Computed values

[transition-state theory on HSE06-D3(BJ)//r²SCAN+rVV10] amorphous SiO2 with 4.1 OH/nm², reaction O-H* + Ti(NMe2)4 → O-Ti(NMe2)3* + HNMe2 (Ti(NMe2)4 = tetrakis(dimethylamido)titanium) at a full inhibitor layer of acetic acid (bound by AcOH + OH* → C2H3O2* + H2O; 3.4 per nm²), lateral cell area 1.45 nm², under 10 Pa of gas (remark: not checked against measurements; from a constrained structure, not a true saddle; one patch of a glass that a learned potential made; the slab has a lower form; with estimated vibrations): log10 of the surface reaction rate constant relative to the adsorbed state, k in s⁻¹, T = 250 °C = -2.1